Simulation summary

According to r2SCAN ΔSCF on r2SCAN+rVV10 geometries, a Cl atom (in Cl2Nb; bonded to Nb, and to W of the surface; one of 2 alike) of reacted NbCl5 (split into Cl2Nb (on W) and 3 × Cl (on W)) on bare W(110) slab (adsorbed at an areal density of 0.88/nm²) (remark: not checked against measurements; other products may be lower) has a ΔE$_B$(Cl 2p3/2) + Φ(adsorbate-free surface), relative to the average over 5 Cl bonded to Nb in gaseous NbCl$_5$ of -1.83 eV, an initial-state part of the Cl 2p3/2 shift (relative to Cl bonded to Nb in gaseous NbCl5, a mean over 5 such atoms, after adding the adsorbate-free surface's work function) of 0.33 eV and a final-state (screening) part of the Cl 2p3/2 shift (relative to Cl bonded to Nb in gaseous NbCl5, a mean over 5 such atoms, after adding the adsorbate-free surface's work function) of -2.16 eV.

At the r2SCAN ΔSCF on r2SCAN+rVV10 geometries level, a Cl atom (bonded to Ge; accepting an H bond from O; one of 3 alike) of intact adsorbed GeCl4 on hydroxyl-covered monoclinic HfO$_2$($\bar{1}$11) with OH densities of 2.3 nm⁻² (terminal) and 2.3 nm⁻² (bridging) (adsorbed at an areal density of 0.76/nm²) (remark: not checked against measurements; at best metastable, as a reacted form is lower) shows a Cl 2p3/2 binding energy shift relative to Cl bonded to Ge in gas-phase GeCl$_4$ of -2.97 eV, an initial-state contribution to the Cl 2p3/2 core-level shift relative to Cl bonded to Ge in gas-phase GeCl$_4$ of -1.65 eV and a final-state contribution to the Cl 2p3/2 core-level shift relative to Cl bonded to Ge in gas-phase GeCl$_4$ of -1.32 eV.

At the r2SCAN ΔSCF on r2SCAN+rVV10 geometries level, a Cl atom (in Cl4Ta; bonded to Ta; Cl-Ta 2.42 Å) of reacted TaCl5 (split into Cl4Ta (on O and Zn) and Cl (on Zn)) on hydroxylated w-ZnO(0001) with a bridging OH coverage of 5.6 nm⁻² (adsorbed at an areal density of 0.92/nm²) (remark: not checked against measurements; the slab has an unscreened polarization field; other products may be lower) shows a core-level Cl 2p3/2 binding-energy shift relative to Cl bonded to Ta in gaseous TaCl$_5$, a mean over 5 such atoms of -4.77 eV, an initial-state contribution to the Cl 2p3/2 core-level shift relative to Cl bonded to Ta in gaseous TaCl$_5$, a mean over 5 such atoms of -3.92 eV and a ΔE$_{FS}$(Cl 2p3/2) relative to the mean over 5 Cl atoms bonded to Ta in gaseous TaCl$_5$ of -0.85 eV.

At the PBEsol ΔSCF on r2SCAN+rVV10 geometries level, a Cl atom (bonded to W) of intact adsorbed WCl5 on bare cubic TaN(100), distorted (coverage 0.65 per nm²) (remark: not checked against measurements; the thin slab distorts; the surface is metastable, as it has a lower form; the slab is probably too thin, so it may be 0.4 eV off) shows a Cl 2p3/2 BE shift (after adding the work function of the surface without adsorbates, reference: Cl attached to H in HCl vapor) of -6.14 eV.

According to PBEsol ΔSCF on r2SCAN+rVV10 geometries, a Cl atom (bonded to 3 Ni of the surface) of reacted MoO2Cl2 (split into ClMoO2 (on Ni) and Cl (on Ni)) on bare Ni(111) (coverage 1.20 per nm²) (remark: not checked against measurements; other products may be lower) has a Cl 2p3/2 BE shift (after adding the work function of the surface without adsorbates, reference: Cl attached to Mo in MoO$_2$Cl$_2$ vapor) of -2.64 eV.

According to PBEsol ΔSCF on r2SCAN+rVV10 geometries, a Cl atom (bonded to Si; one of 2 alike) of intact adsorbed SiMeCl3 on Ir(111)-(2×2) with 0.25 ML of O in fcc sites (adsorbed at an areal density of 0.98/nm²) (remark: not checked against measurements; at best metastable, as a reacted form is lower; the hole is probably overscreened in this small cell; a charge-transfer final state, so the main line may lie higher) has a core-level Cl 2p3/2 binding-energy shift (relative to Cl bonded to Si in gaseous SiMeCl3, after adding the adsorbate-free surface's work function) of -0.57 eV.

According to PBEsol ΔSCF on r2SCAN+rVV10 geometries, a Cl atom (bonded to Si) of intact adsorbed SiHCl3 on bare TiO$_2$ anatase (101) surface (adsorbed at an areal density of 0.86/nm²) (remark: not checked against measurements; at best metastable, as a reacted form is lower) has a Cl 2p3/2 binding energy shift relative to Cl bonded to Si in gas-phase SiHCl$_3$ of -0.52 eV.

According to RPBE ΔSCF on r2SCAN+rVV10 geometries, a Cl atom (in Cl3Ti; bonded to Ti, and to Al of the surface; one of 2 alike) of the adsorbed product of the step TiCl4 → TiCl3* + Cl* on bare Al(111) slab (adsorbed at an areal density of 0.91/nm²) (remark: not checked against measurements; the product may have lower forms) has a Cl 2p3/2 BE shift (after adding the work function of the surface without adsorbates, reference: Cl attached to Ti in TiCl$_4$ vapor) of -2.99 eV.

According to HSE06 ΔSCF on r2SCAN+rVV10 geometries, a Cl atom (bonded to Hf; one of 4 alike) of intact adsorbed HfCl4 on (101) facet of SiO$_2$ in the α-cristobalite phase capped with 4.9 OCH$_3$ per nm² (adsorbed at an areal density of 0.61/nm²) (remark: not checked against measurements) has a Cl 2p3/2 binding energy shift relative to Cl bonded to Hf in gas-phase HfCl$_4$ of -3.14 eV.

At the r2SCAN ΔSCF on r2SCAN+rVV10 geometries level, a Cl atom (bonded to 3 Pd of the surface) of the adsorbed product of the step MoCl5 → MoCl4* + Cl* on bare Pd(111) slab (adsorbed at an areal density of 0.95/nm²) (remark: not checked against measurements; may be in another magnetic state; the product may have lower forms) shows a Cl 2p3/2 BE shift (after adding the work function of the surface without adsorbates, reference: Cl attached to H in HCl vapor) of -4.18 eV, a Cl 2p3/2 BE shift, initial-state part (adsorbate-free surface WF added, reference: Cl bonded to H in gas-phase HCl) of 0.57 eV and a Cl 2p3/2 BE shift due to final-state effects, referenced to Cl bound to H in HCl vapor (WF of the adsorbate-free surface added to the BE) of -4.75 eV.

According to RPBE ΔSCF on r2SCAN+rVV10 geometries, a Cl atom (bonded to Si of the surface) of reacted WCl5 (split into Cl4W (on Ni and Si) and Cl (on Si)) on bare (010) surface of NiSi (space group Pnma, b < a and b < c) (adsorbed at an areal density of 0.89/nm²) (remark: not checked against measurements; the thin slab distorts; the surface is metastable, as it has a lower form; other products may be lower) has a Cl 2p3/2 BE shift (after adding the work function of the surface without adsorbates, reference: Cl attached to H in HCl vapor) of -4.30 eV.

According to PBEsol ΔSCF on r2SCAN+rVV10 geometries, a Cl atom (in Cl3OW; bonded to W, and to 3 Mo of the surface) of reacted WOCl4 (split into Cl3OW (on Mo) and Cl (on Mo)) on bare Mo(110) (coverage 0.89 per nm²) (remark: not checked against measurements; other products may be lower) has a Cl 2p3/2 BE shift (after adding the work function of the surface without adsorbates, reference: Cl attached to W in WOCl$_4$ vapor) of -1.59 eV.

According to HSE06 ΔSCF on r2SCAN+rVV10 geometries, a Cl atom (in Cl5Si2; bonded to Si; Cl-Si 2.10 Å) of reacted Si2Cl6 (split into Cl5Si2 (on Ge) and Cl (on Si)) on (100)-oriented Si$_{0.5}$Ge$_{0.5}$ with a bare surface (tilted dimers, p(2×2) superstructure) (adsorbed at an areal density of 0.82/nm²) (remark: not checked against measurements; one random arrangement of the alloy; other products may be lower) has a Cl 2p3/2 binding energy shift relative to Cl bonded to Si in gas-phase Si$_2$Cl$_6$ of -1.27 eV.

According to PBEsol ΔSCF on r2SCAN+rVV10 geometries, a Cl atom (bonded to W; accepting 2 H bonds from O; one of 3 alike) of intact adsorbed WOCl4 on hydroxylated (0001) surface of α-Al$_2$O$_3$ with a bridging OH density of 15.3 nm⁻² (adsorbed at an areal density of 0.73/nm²) (remark: not checked against measurements; a bond of the surface opens; less sure, as electrons probably drifted into a level that the hole pulls down) has a Cl 2p3/2 binding energy shift relative to Cl bonded to W in gas-phase WOCl$_4$ of -2.62 eV.

At the r2SCAN ΔSCF on r2SCAN+rVV10 geometries level, a Cl atom (bonded to Si; one of 2 alike) of intact adsorbed SiCl2 on OH/H-terminated Si(100)-(2×1) (one of each per dimer, all OH on the same side of the dimer row) (adsorbed at an areal density of 0.85/nm²) (remark: not checked against measurements; the surface is metastable, as it has a lower form; at best metastable, as a reacted form is lower) shows a Cl 2p3/2 binding energy shift relative to Cl bonded to Si in gas-phase SiCl$_2$ of -2.87 eV, an initial-state contribution to the Cl 2p3/2 core-level shift relative to Cl bonded to Si in gas-phase SiCl$_2$ of -1.19 eV and a final-state contribution to the Cl 2p3/2 core-level shift relative to Cl bonded to Si in gas-phase SiCl$_2$ of -1.68 eV.

According to r2SCAN ΔSCF on r2SCAN+rVV10 geometries, a Cl atom (in Cl3Si; bonded to Si; Cl-Si 2.03 Å; one of 2 alike) of the adsorbed product of the step Si2Cl6 → SiCl3* + SiCl3* (SiCl3 = trichlorosilyl) on bare MgO(100) (coverage 0.71 per nm²) (remark: not checked against measurements; the product may have lower forms) has a Cl 2p3/2 binding energy shift relative to Cl bonded to Si in gas-phase Si$_2$Cl$_6$ of -1.50 eV, an initial-state contribution to the Cl 2p3/2 core-level shift relative to Cl bonded to Si in gas-phase Si$_2$Cl$_6$ of -0.60 eV and a final-state contribution to the Cl 2p3/2 core-level shift relative to Cl bonded to Si in gas-phase Si$_2$Cl$_6$ of -0.90 eV.